Simulation summary

Pd diffusion along the Σ11 [1-10] symmetric tilt boundary with a (113) boundary plane in fcc Ir was studied in RPBE (remark: the same calculation in r2SCAN missed its lab check), where its Pd–V pair migration energy along [1-10] (Ir sites) equals 1.35 eV and its Pd–V pair migration energy along [33-2] (Ir sites) equals 2.32 eV.